crystal & symmetry & case & theory & remark & result \\
\hline
gaseous BH(NMe3) & - & name: hydrido(trimethylamine)boron & binary-encounter-Bethe (BEB) theory on Hartree-Fock orbitals with an ωB97M-V threshold & not checked against measurements; a ground state's spin is unsure & electron-impact total ionization cross section (TICS) at 50 eV 13.2 Å²; electron-impact total ionization cross section (TICS) at 70 eV 13.7 Å²; electron-impact total ionization cross section (TICS) at 100 eV 13.1 Å²; electron-impact total ionization cross section (TICS) at 200 eV 10.2 Å²; electron-impact total ionization cross section (TICS) at 500 eV 5.89 Å²; electron-impact total ionization cross section (TICS) at 1000 eV 3.55 Å² \\
pristine p(2×2)-reconstructed Si(100) with buckled dimers & - & Si atom (bonded to 2 C and 2 Cl) of intact adsorbed SiMe2Cl2, coverage 0.85 per nm² & r2SCAN ΔSCF on r2SCAN+rVV10 geometries & not checked against measurements; at best metastable, as a reacted form is lower & initial-state part of the Si 2p3/2 shift (relative to Si bonded to 2 C and 2 Cl in gaseous SiMe2Cl2) 1.23 eV \\
pristine Mo(110) & - & tetrakis(dimethylamido)molybdenum adsorbed on a full inhibitor layer of bis(dimethylamino)dimethylsilane (bound by SiMe2(NMe2)2 → SiC6H17N2* + ½ H2; 2.0 per nm²), less one molecule per cell,, 1.54 nm² cell & optB88-vdW//r2SCAN+rVV10 & not checked against measurements; the inhibitors move aside, over an unknown barrier & molecular adsorption energy, E(surface + molecule) − E(surface) − E(molecule) -1.65 eV \\
electron-impact polar dissociation of N(OH) gas to OH⁻ + N⁺ & - & - & B2GP-PLYP-D3(BJ)//ωB97X-D3(BJ) & not checked against measurements & 0 K thermochemical threshold energy 15.75 eV \\
hydroxylated bixbyite Y₂O₃(111) (3.1 bridging OH per nm²) with adsorbed MoF₆ & - & coverage 0.52 per nm², intact & r2SCAN+rVV10 & a bond of the surface opens & shortest F_ads–Y_surf bond distance 2.39 Å; shortest Mo_ads–O_surf bond distance 1.71 Å; largest-magnitude change in Mo-F bond length on adsorption (signed) 0.280 Å \\
self-trapped holes (peroxide, charge state +2) in amorphous In-Ga-O (In:Ga = 1:2) & - & on atoms within a few Å of an O site at the top of the valence band, originally bonded to Ga at 1.87 Å, In at 2.02 Å, In at 2.05 Å, Fermi level at the conduction band minimum, against the perfect film & HSE06 hybrid DFT & a learned potential made the glass; not checked against measurements, and a related check on crystals missed; one site in one model & defect formation energy E^f[X^q] for q = +2 3.00 eV \\
hydroxylated monoclinic HfO2(-111), with 2.3 terminal OH and 2.3 bridging OH per nm² & - & F atom (in CHF; bonded to C) of reacted CF2 (split into CHF (with H from the slab, on O) and F (on Hf)), coverage 0.76 per nm² & HSE06 ΔSCF on r2SCAN+rVV10 geometries & not checked against measurements; other products may be lower; less sure, as electrons probably drifted into a level that the hole pulls down & E_B(F 1s) − E_B(F 1s, F bonded to C in CF₂ gas) -1.69 eV \\
amorphous In-Ga-Zn-O (In:Ga:Zn = 1:4:1) & - & O atom (bonded to 1 In, 2 Ga and 1 Zn; to 1 In and 2 Ga without the defect; 3.51 Å from the defect) at interstitial H (charge -1; as a hydroxyl; nearest metals Ga at 2.4 Å, Ga at 2.5 Å, In at 2.6 Å, Ga at 2.7 Å and In at 2.9 Å) & r2SCAN meta-GGA & not checked against measurements; a learned potential made the glass; metals trap two of the electrons, and in HSE06 such forms are almost never as stable as charge +1; includes a lasting rearrangement of the glass; without the cell's charged background, about 0.2 eV higher per unit of positive charge; with the core hole its sign may differ & ΔE_B(O 1s, initial state) with respect to the pristine-film O average -0.70 eV; initial-state oxygen 1s core-electron binding energy minus that of the same atom without the defect -0.16 eV \\
amorphous In-Ga-Zn-O (In:Ga:Zn = 4:2:3) & - & H atom (of a hydroxyl; nearest O at 1.020 and 1.48 Å; its O has In at 2.14 Å (which has 6 O), In at 2.18 Å (6 O), In at 2.22 Å (6 O)) at interstitial H (charge -1; as a hydroxyl; nearest metals Zn at 2.4 Å, Zn at 2.6 Å, Ga at 2.7 Å, In at 2.8 Å and In at 2.8 Å) & r2SCAN meta-GGA & such values missed their lab check, which had only other elements; a learned potential made the glass; metals trap two of the electrons, and in HSE06 such forms are almost never as stable as charge +1 & ²H C_Q 0.148 MHz; EFG tensor asymmetry 0.05 \\
rock-salt titanium carbide & Fm3̄m & - & GGA-PBEsol & not checked against measurements & dimensionless electron–phonon coupling λ_el-ph 0.199; transport e-ph coupling strength λ_tr 0.217; logarithmic average phonon frequency ω_log 50.0 meV \\
InGaZnO₄ (amorphous) & - & In atom (bonded to 5 O; to 6 O without the defect; 2.42 Å from the defect) at an O vacancy holding two H (charge 0; as two H on metals; the missing O was bonded to 3 In and 1 Zn; nearest metals In at 2.1 Å, In at 2.3 Å, Zn at 2.3 Å, In at 2.4 Å and Zn at 2.9 Å) & LAK on r2SCAN geometries & such values missed their lab check, which had only other elements; a learned potential made the glass; includes a lasting rearrangement of the glass & ¹¹⁵In nuclear quadrupole coupling constant (C_Q) -162 MHz \\
Hf(NEtMe)4 adsorbed on TiN(111), with a full layer of O in the places of the next N & - & coverage 0.68 per nm², intact & r2SCAN+rVV10 & an idealized termination; a bond of the surface opens & shortest N_ads–Ti_surf bond distance 2.04 Å; largest-magnitude change in Hf-N bond length on adsorption (signed) 0.237 Å; largest-magnitude change in C-N bond length on adsorption (signed) 0.049 Å; largest-magnitude change in C-H bond length on adsorption (signed) -0.010 Å \\
amorphous In-Ga oxide (In:Ga = 1:1) & - & O atom (of a hydroxyl; neighbours In at 2.17 Å (which has 5 O), In at 2.34 Å (6 O), In at 2.59 Å (7 O); H at 0.980 Å; 0.98 Å from the defect) at interstitial H (charge +1; as a hydroxyl; nearest metals In at 2.7 Å, In at 2.7 Å, In at 2.9 Å, Ga at 2.9 Å and In at 3.0 Å) & r2SCAN meta-GGA & such values missed their lab check; a learned potential made the glass & electric quadrupole coupling constant C_Q of the O-17 nucleus -5.20 MHz; EFG tensor asymmetry 0.07 \\
overlayer of OH on Al-terminated Al₃Ta(110) & - & 1.4 nm² cell & optB88-vdW//rev-vdW-DF2 & not checked against measurements & mean energy of formation per adsorbate from H₂O(g) and H₂(g) at 0.7 per nm² -1.55 eV; mean energy of formation per adsorbate from H₂O(g) and H₂(g) at 2.2 per nm² -1.58 eV; mean energy of formation per adsorbate from H₂O(g) and H₂(g) at 4.3 per nm² -1.55 eV \\
As(NMe2)3 adsorbed on α-cristobalite SiO2(101) with 4.9 single silanols per nm² & - & coverage 0.61 per nm², intact & HSE06-D3//r2SCAN+rVV10 & the same calculation in r2SCAN+rVV10 missed its lab check & adsorption energy E_ads (negative = exothermic) -1.05 eV \\
gaseous NiCl2 & - & name: nickel dichloride & ωB97X-D3(BJ) & - & Hirshfeld charge on Ni 0.41 e; Hirshfeld charge per Cl atom -0.20 e; Hirshfeld N_α − N_β for the Ni atom 1.64; per-atom Cl Hirshfeld spin population 0.18 \\